monoclinic HfO2, Ti_Hf-In_Hf complex / DFT (r2SCAN) / lowest energy found relative to the nearest-neighbour configuration for defects 4.54 Å apart in charge state -1 0.14 eV
wurtzite ZnO, Si_Zn-Na_Zn complex / DFT (r2SCAN) / lowest energy found relative to the nearest-neighbour configuration for defects 4.56 Å apart in charge state +1 0.39 eV
wurtzite AlN, Mg_Al-Be_Al complex / DFT (r2SCAN) / lowest energy found relative to the nearest-neighbour configuration for defects 4.37 Å apart in charge state -2 -0.19 eV
hexagonal GaN, C_Ga-As_N complex / DFT (r2SCAN) (remark: As_N–C_Ga(+1) can rearrange into a lower defect; As_N–C_Ga can rearrange into a lower defect) / lowest energy found relative to the nearest-neighbour configuration for defects 3.23 Å apart in charge state +1 2.43 eV / lowest energy found relative to the nearest-neighbour configuration for defects 3.73 Å apart in charge state +1 1.93 eV / lowest energy found relative to the nearest-neighbour configuration for defects 3.74 Å apart in charge state +1 1.78 eV / lowest energy found relative to the nearest-neighbour configuration for defects 4.54 Å apart in charge state +1 1.44 eV
ZB InP, Se_P-Se_P complex / DFT (r2SCAN) / lowest energy found relative to the nearest-neighbour configuration for defects 5.91 Å apart in charge state +2 -0.08 eV
4H-SiC, Sc_Si-Ga_Si complex / DFT (r2SCAN) / lowest energy found relative to the nearest-neighbour configuration for defects 4.36 Å apart in charge state -2 -0.20 eV